First-principles data

one-shot HSE06 on r2SCAN+rVV10 orbitals and geometries gives an unsupported (011) nanosheet comprising 8 cationic layers of orthorhombic Pca21-ZrO2 (c as the polar axis, uptake of 3 H2O per surface plus transfer of 1 H⁺ from the positive to the negative surface, cell area 38 Å²) (remark: not checked against measurements; some molecules are loosely bound and turn easily; sensitive to the arrangement of H; the k-mesh can miss a band edge) an electron affinity (EA) based on the bulk conduction band edge, on the face with positive polarisation charge of 1.63 eV and an electron affinity from the bulk CBM at the negative polar surface of 1.85 eV.